Simulation summary

crystal, symmetry, observed, functional, a-axis lattice constant [Å], c [Å]
cadmium aluminum sulfide, #82, "a = 5.564, c = 10.32 Å (thiogallate)", LDA, 5.448, 10.09